First-principles data

Formula & Space group & Case & Method & Remark & Result \\
\hline
rhombohedral ScTaC2 & R-3m & - & r2SCAN meta-GGA & - & shear modulus 189 GPa; Young's modulus 450 GPa \\
monoclinic Sb3AsSe6 & P2_1/m & - & HSE06+D3 & - & theoretical least direct gap 0.52 eV; theoretical band gap with spin-orbit coupling 0.37 eV; density 5.87 g/cm³; energy above competing phases 56 meV/atom \\
orthorhombic Mo3NiB3 & Cmcm & (113) facet, spin polarisation off & r2SCAN meta-GGA & - & surface energy 3.06 J/m2 \\
orthorhombic TaCo6Al5 & Cmmm & - & r2SCAN meta-GGA & - & formation energy -0.49 eV/atom \\
hexagonal KAg7Al8O16 & P-6m2 & - & HSE06 hybrid DFT & - & theoretical band gap with spin-orbit coupling 2.78 eV; density 5.85 g/cm³; energy above competing phases 69 meV/atom \\
tetragonal Fe13Co3 & P4/mmm & neutral Co monovacancy, Co-rich conditions & r2SCAN meta-GGA & - & formation energy 2.52 eV \\
rhombohedral Co4Al3Sn & R-3m & - & r2SCAN meta-GGA & - & formation energy -0.31 eV/atom \\
Cu2HgGeSeS3 & Cm & (010) surface & RPBE & - & adsorption energy of H by RPBE 0.47 eV \\
orthorhombic InVO4 & Cmcm & ion: Cu, by: interstitial, directions: 1 & a learned potential (on structures that it relaxed and DFT didn't) & - & migration barrier for interstitial Cu along the easiest path, by a learned potential 1.349 eV \\
orthorhombic Nb4PTe4 & Pbam & - & r2SCAN meta-GGA & - & shear modulus 12 GPa; Young's modulus 29 GPa \\
cubic La4Ir6O19 & I23 & - & r2SCAN meta-GGA & the magnetic order is undecided & largest atomic moment 0.62 μB; magnetisation 0.00 T; size of the spin polarisation at Fermi level 0.00 %; lead of parallel spins over the best other order -5.3 meV per magnetic atom \\
orthorhombic BaSeF & Cmce & - & HSEsol & - & net magnetic moment 0.00 μB/atom \\
Hg2Nb2O7 pyrochlore & - & - & HSE06 hybrid DFT & - & formation energy -1.86 eV/atom \\
orthorhombic Ce3Cu4Si4 & Immm & - & r2SCAN meta-GGA & - & formation energy -0.63 eV/atom \\
monoclinic MgMn2(PO4)2 & P2_1/c & - & r²SCAN+U & - & formation energy -2.60 eV/atom \\
orthorhombic Dy5Ru2Te2 & Cmce & - & r²SCAN+rVV10 & - & formation energy -0.91 eV/atom \\